Computed values

* monoclinic Ba2Al2Sb3 [#12]: r²SCAN+rVV10 elastic stiffness C46 6.2 GPa